Calculated properties

According to r2SCAN+rVV10, a loss peak (mostly the O-H stretch of weakly hydrogen-bonded OH bonded to Si; the higher in wavenumber of 2 such) in the infrared difference spectrum (after less before, reacting groups only, field normal to the surface, 20 cm-1 line width) of the step O-H* + Hf(OEt)4 → O-Hf(OEt)3* + EtOH on (101) surface of α-cristobalite SiO2 with 4.9 Q³ silanols/nm² (cell area 1.6 nm²) (remark: not checked against measurements; the product may have lower forms) has an IR band strength lost per cell, taken as that of one line with the same peak amplitude of 8.9 km/mol.